DFT results

According to RPA@r²SCAN, ZrAs (space group P63/mmc) (started as NiAs type) (remark: doubtful: it includes the strain energy of another functional's geometry) has an energy relative to the P63/mmc structure of 72.06 meV/atom.
At the DFT (PBEsol) level, Na7SbO6 (space group #146) shows a computed smallest direct gap of 2.000 eV.
At the SevenNet-l3i5 (machine-learned potential) level, CaMgPH (space group R-3m) shows a formation energy of -0.80 eV per atom.
At the DFT-LDA level, Ir2P2TeS (space group #4) shows a volume of 16.6 Å³ per atom.
According to hybrid DFT (HSE06), NiAg7 (space group #225) has a formation energy of 0.13 eV per atom.
At the DFT (r2SCAN) level, RbVTe3 (space group C2221) (remark: without LO-TO splitting) shows a highest zone-center phonon of 301 cm⁻¹.
According to SevenNet-0 (machine-learned potential), Cu6ZnGe (space group P-6m2) has a formation energy of -0.04 eV per atom.
According to HSE12, Nb6IrAl (space group #200) has a density of states within about 0.2 eV of the Fermi level of 0.603 states/eV per atom.